Q: What does rev-vdW-DF2//r2SCAN+rVV10 give for the reaction [C6H5N]H* + MoCl5 → [C6H5N]MoCl4* + HCl at a full inhibitor layer of aniline (bound by aniline → C6H6N* + H*; 1.4 per nm²) on dried amorphous SiO2, with strained, exposed Si and 1.4 free OH per nm² (1.45 nm² cell) (remark: not checked against measurements; one patch of a glass that a learned potential made; the slab has a lower form)?
A: The transition-state energy referenced to the reactants at infinite separation is 0.78 eV, the E<sub>a</sub> from the adsorbed state is 1.74 eV, the ΔE<sub>r</sub> for forming the adsorbed products from the non-interacting reactants is -0.28 eV and the ΔE, separated reactants → separated products is 0.10 eV.

Q: What does optB88-vdW//r2SCAN+rVV10 give for the reaction [C7H5O]* + Ru(EtCp)2 → EtCp* + [C7H5O]Ru(EtCp)* (Ru(EtCp)2 = bis(ethylcyclopentadienyl)ruthenium) at a full inhibitor layer of benzaldehyde (bound by benzaldehyde → C7H5O* + ½ H2; 2.5 per nm²), less one molecule per cell, on clean (0001) surface of ruthenium (1.57 nm² supercell) (remark: not checked against measurements)?
A: The transition-state energy referenced to the reactants at infinite separation is 1.73 eV, the E<sub>a</sub> from the adsorbed state is 3.07 eV and the ΔE<sub>r</sub> for forming the adsorbed products from the non-interacting reactants is 0.90 eV.

Task: estimate the r2SCAN+rVV10 result for the reaction [C2H3O2]* + Hf(OtBu)4 → OtBu* + [C2H3O2]Hf(OtBu)3 (Hf(OtBu)4 = tetrakis(tert-butoxo)hafnium) at a full inhibitor layer of acetic acid (bound by AcOH + NH2* → C2H3O2* + NH3; 4.3 per nm²), less one molecule per cell, on amorphous Si<sub>3</sub>N<sub>4</sub> with 4.3×10¹⁴ cm⁻² NH<sub>2</sub> and 4.3×10¹⁴ cm⁻² NH (1.16 nm² supercell) (remark: not checked against measurements; an unconfirmed saddle; its edge-sharing tetrahedra may be unusually reactive; one patch of a glass that a learned potential made; the slab has a lower form).
Answer: transition-state energy referenced to the reactants at infinite separation 1.89 eV

Task: estimate the optB88-vdW//r2SCAN+rVV10 result for the reaction Mo(CO)6 → Mo(CO)5* + CO* at a full inhibitor layer of 1,2,4-triazole (bound by triazole → C2H3N3*; 2.7 per nm²) on clean (110) surface of tungsten (1.48 nm² supercell) (remark: not checked against measurements; an unconfirmed saddle).
Answer: transition-state energy referenced to the reactants at infinite separation -0.81 eV and inhibitor-induced shift in transition-state energy (inhibited minus uninhibited surface, each at its best site) 3.69 eV

Q: What does rev-vdW-DF2//r2SCAN+rVV10 give for the reaction [C6H6N]* + MoCp2H2 → H* + [C6H6N]MoH(C5H5)2 (MoCp2H2 = bis(cyclopentadienyl)dihydridomolybdenum) at a full inhibitor layer of aniline (bound by aniline + OH* → C6H6N* + H2O; 4.5 per nm²), less one molecule per cell, on a-Al<sub>2</sub>O<sub>3</sub> with an OH site density of 7.2 sites/nm² (1.11 nm² supercell) (remark: not checked against measurements; from a constrained structure, not a true saddle; one patch of a glass that a learned potential made; the slab has a lower form)?
A: The transition-state energy referenced to the reactants at infinite separation is 2.43 eV and the E<sub>a</sub> from the adsorbed state is 3.01 eV.

Task: estimate the rev-vdW-DF2//r2SCAN+rVV10 result for the reaction [C2H4S]H* + RuO4 → [C2H4S]ORuO2(OH)* at a full inhibitor layer of ethanethiol (bound by EtSH → C2H5S* + ½ H2; 6.1 per nm²) on clean (111) surface of copper (1.48 nm² supercell) (remark: not checked against measurements).
Answer: transition-state energy referenced to the reactants at infinite separation 0.31 eV

Q: What does rev-vdW-DF2//r2SCAN+rVV10 give for the reaction O-H* + ZrCl4 → O-ZrCl3* + HCl (first ligand exchange) on hydroxylated monoclinic HfO<sub>2</sub>(-111) surface with terminal and bridging OH densities of 2.3 and 2.3 nm⁻², respectively (1.31 nm² surface cell) (remark: r2SCAN+rVV10 missed its lab check on barriers; a lower path may exist)?
A: The apparent barrier referenced to separated reactants is -1.43 eV and the ΔE‡_rev (referenced to an intermediate) is 0.93 eV.